compound, theory, Al-C distance in the transition state (breaking bond) [Å], magnitude of the transition state's imaginary frequency (rigid slab) [cm-1], net Bader charge on the adsorbate in the transition state [e], zero-point correction to the forward barrier [eV]
reaction Al(CH3CH(CH2)CH3)2(Cp)* → Al(CH3CH(CH2)CH3)(Cp)* + CH3CH(CH2)CH3* on Al-terminated D023-ZrAl3(110), rev-vdW-DF2, 2.37, 41, -1.00, 0.00